Crystal & Space group & Case & Functional & Long-wave refractive index by independent particles & Long-wave birefringence by independent particles \\
\hline
MgAl2Se4 & P-3m1 & gap: HSE06, wavelength: 589, thickness: 500 & r²SCAN+rVV10 with independent particles and HSE06's gap, at long wavelengths & 2.35 & 0.082 \\
WHfZnO6 & Pbcn, No. 60 & gap: HSE06, wavelength: 480, thickness: 500 & r²SCAN with independent particles and HSE06's gap, at long wavelengths & 2.14 & 0.096 \\
ScCsGeSe4 & I-4, No. 82 & gap: G0W0, wavelength: 589, thickness: 500 & r²SCAN with independent particles and G0W0's gap, at long wavelengths & 2.12 & 0.118 \\
SnSr2I3 & P-3m1, No. 164 & gap: HSE06, wavelength: 589, thickness: 500 & r²SCAN+rVV10 with independent particles and HSE06's gap, at long wavelengths & 2.47 & 0.333 \\